- P_Zr substitutional defect in amorphous Ru50Zr50, mean value over the sites sampled: RPBE on r2SCAN geometries (remark: not checked against measurements; a learned potential made the glass; only 1 site gave a value; sites were chosen for an easy hop of the host's atom) barrier to jump into a neighbouring Zr vacancy 0.14 eV
- Ge on Zr's site in amorphous Ni50Zr50, mean over sites: PBEsol on r2SCAN geometries (remark: not checked against measurements; a learned potential made the glass; only 1 site gave a value; sites were chosen for an easy hop of the host's atom) barrier to jump into a neighbouring Zr vacancy 0.31 eV
- Y on Zr's site in amorphous Zr41Si11N48, mean over sites: DFT-r2SCAN (remark: not checked against measurements; a learned potential made the glass; some hops don't start from their lowest state; sites were chosen for an easy hop of the host's atom) barrier to jump into a neighbouring Zr vacancy 1.43 eV
- Ge_Zr substitutional defect in amorphous Zr41Si11N48, mean value over the sites sampled: RPBE on r2SCAN geometries (remark: not checked against measurements; a learned potential made the glass; other atoms move most in some hops; sites were chosen for an easy hop of the host's atom) barrier to jump into a neighbouring Zr vacancy 1.03 eV